{"compound": "tetragonal Ta-Nb-Pd compound TaNbPd", "space_group": "I4mm", "method": "DFT-r2SCAN", "absolute value of the nuclear quadrupole coupling constant of niobium [MHz]": 34.0, "frequency of the uppermost Nb NQR line [MHz]": 5.66, "EFG tensor eigenvalue V_zz for Pd [×10²¹ V/m²]": -1.45, "EFG asymmetry parameter η at the Pd site": 0.00, "absolute value of the nuclear quadrupole coupling constant of palladium [MHz]": 23.1, "frequency of the uppermost Pd NQR line [MHz]": 6.94}
{"compound": "monoclinic C4H20I8N2O4Sb2", "space_group": "P21/c", "method": "r2SCAN+rVV10", "absolute value of the nuclear quadrupole coupling constant of antimony [MHz]": 69.6, "frequency of the uppermost Sb NQR line [MHz]": 20.2}
{"compound": "monoclinic KMnO12P4", "space_group": "C2/m", "method": "r2SCAN+U", "absolute value of the nuclear quadrupole coupling constant of manganese [MHz]": 38.6, "frequency of the uppermost Mn NQR line [MHz]": 11.6}
{"compound": "monoclinic GePdSiY2", "space_group": "C2/m", "method": "DFT-r2SCAN", "absolute value of the nuclear quadrupole coupling constant of germanium [MHz]": 47.4, "frequency of the uppermost Ge NQR line [MHz]": 7.49, "EFG tensor eigenvalue V_zz for Si [×10²¹ V/m²]": 2.37, "EFG asymmetry parameter η at the Si site": 0.66}
{"compound": "SrMg2ReN4", "space_group": "Pmn21", "method": "DFT-r2SCAN", "absolute value of the nuclear quadrupole coupling constant of magnesium [MHz]": 4.72, "frequency of the uppermost Mg NQR line [MHz]": 1.41, "EFG tensor eigenvalue V_zz for Re [×10²¹ V/m²]": 11.2, "EFG asymmetry parameter η at the Re site": 0.27, "absolute value of the nuclear quadrupole coupling constant of rhenium [MHz]": 524, "frequency of the uppermost Re NQR line [MHz]": 155}
{"compound": "monoclinic As2GeLa6S3", "space_group": "C2/m", "method": "r2SCAN+rVV10", "absolute value of the nuclear quadrupole coupling constant of arsenic [MHz]": 11.6, "frequency of the uppermost As NQR line [MHz]": 5.92}
{"compound": "orthorhombic lanthanum zirconium antimonide (LaZrSb3)", "space_group": "Pbcm", "method": "r2SCAN+rVV10", "absolute value of the nuclear quadrupole coupling constant of zirconium [MHz]": 31.5, "frequency of the uppermost Zr NQR line [MHz]": 9.46}
{"compound": "orthorhombic indium tantalum oxide (InTaO4)", "space_group": "Pnc2", "method": "DFT-r2SCAN", "absolute value of the nuclear quadrupole coupling constant of tantalum [MHz]": 1904, "frequency of the uppermost Ta NQR line [MHz]": 386}
{"compound": "tetragonal Hf-Ta-Nb compound HfTa2Nb3", "space_group": "P4/mmm", "method": "DFT-r2SCAN", "absolute value of the nuclear quadrupole coupling constant of tantalum [MHz]": 285, "frequency of the uppermost Ta NQR line [MHz]": 61.0}
{"compound": "orthorhombic Sr-La-Ga compound SrLaGa4", "space_group": "Immm", "method": "DFT-r2SCAN", "absolute value of the nuclear quadrupole coupling constant of lanthanum [MHz]": 18.8, "frequency of the uppermost La NQR line [MHz]": 4.03, "EFG tensor eigenvalue V_zz for Ga [×10²¹ V/m²]": 2.29, "EFG asymmetry parameter η at the Ga site": 0.26, "absolute value of the nuclear quadrupole coupling constant of gallium [MHz]": 9.47, "frequency of the uppermost Ga NQR line [MHz]": 4.79}
{"compound": "Rb4AsCl", "space_group": "I41/amd", "method": "r2SCAN+rVV10", "absolute value of the nuclear quadrupole coupling constant of arsenic [MHz]": 8.87, "frequency of the uppermost As NQR line [MHz]": 4.43, "EFG tensor eigenvalue V_zz for Cl [×10²¹ V/m²]": 0.22, "EFG asymmetry parameter η at the Cl site": 0.00, "absolute value of the nuclear quadrupole coupling constant of chlorine [MHz]": 0.425, "frequency of the uppermost Cl NQR line [MHz]": 0.212}
{"compound": "orthorhombic potassium aluminum antimonide (KAlSb4)", "space_group": "Pnma", "method": "r2SCAN+rVV10", "absolute value of the nuclear quadrupole coupling constant of aluminum [MHz]": 0.767, "frequency of the uppermost Al NQR line [MHz]": 0.228}
{"compound": "tetragonal ordered Sr0.5Ca0.5Bi", "space_group": "P4/mmm", "method": "r2SCAN+rVV10", "absolute value of the nuclear quadrupole coupling constant of calcium [MHz]": 0.816, "frequency of the uppermost Ca NQR line [MHz]": 0.175, "EFG tensor eigenvalue V_zz for Bi [×10²¹ V/m²]": -56.7, "EFG asymmetry parameter η at the Bi site": 0.28, "absolute value of the nuclear quadrupole coupling constant of bismuth [MHz]": 579, "frequency of the uppermost Bi NQR line [MHz]": 95.9}
{"compound": "tetragonal Sc-Mo compound ScMo", "space_group": "P4/nmm", "method": "DFT-r2SCAN", "absolute value of the nuclear quadrupole coupling constant of molybdenum [MHz]": 3.32, "frequency of the uppermost Mo NQR line [MHz]": 0.995}
{"compound": "monoclinic Br2I4ThTl2", "space_group": "C2/m", "method": "r2SCAN+rVV10", "absolute value of the nuclear quadrupole coupling constant of bromine [MHz]": 19.6, "frequency of the uppermost Br NQR line [MHz]": 9.99}
{"compound": "trigonal lithium manganese chromium fluoride (LiMnCrF6)", "space_group": "P-31c", "method": "r2SCAN+U", "absolute value of the nuclear quadrupole coupling constant of manganese [MHz]": 24.6, "frequency of the uppermost Mn NQR line [MHz]": 7.37, "EFG tensor eigenvalue V_zz for Cr [×10²¹ V/m²]": 0.73, "EFG asymmetry parameter η at the Cr site": 0.00, "absolute value of the nuclear quadrupole coupling constant of chromium [MHz]": 2.65, "frequency of the uppermost Cr NQR line [MHz]": 1.32}